Calculated properties

formula & space group & theory & computed difference between the minimum direct gap and the fundamental gap with the optimally tuned hybrid functional [eV] \\
\hline
ilmenite-type NaBiO3 & - & an optimally tuned hybrid (PBE-based, with a spin-orbit correction) & 0.09 \\
SbSe2 & C2/m & an optimally tuned hybrid (PBE-based, with a spin-orbit correction) & 0.08 \\
K4Hf5O12 & P-3m1 & an optimally tuned hybrid (PBE-based, with a spin-orbit correction) & 0.00 \\
Cu2MgIn2S5 & Cm, monoclinic & an optimally tuned hybrid (PBE-based, with a spin-orbit correction) & 0.00 \\
gamma-Sr2GeSe4 & - & an optimally tuned hybrid (PBE-based, with a spin-orbit correction) & 0.09 \\
MgSiAsP & I212121 & an optimally tuned hybrid (PBE-based, with a spin-orbit correction) & 0.00 \\
KLi2As & Pmmn, orthorhombic & an optimally tuned hybrid (PBE-based, with a spin-orbit correction) & 0.00 \\
Sr2MgWO6 & P21/c, monoclinic & an optimally tuned hybrid (PBE-based, with a spin-orbit correction) & 0.00 \\